First-principles data

* In4PdNi [P4/mmm, #123]: r²SCAN density of states within about 0.2 eV of the Fermi level 0.413 states/eV per atom, Drude plasma energy (mean over directions) 7.359 eV, Drude plasma energy (in the basal plane) 7.590 eV, Drude plasma energy (along c) 6.875 eV, resistivity times mean free path, ρλ (mean over directions) 9.681 10⁻¹⁶ Ω m², resistivity times mean free path, ρλ (in the basal plane) 9.114 10⁻¹⁶ Ω m²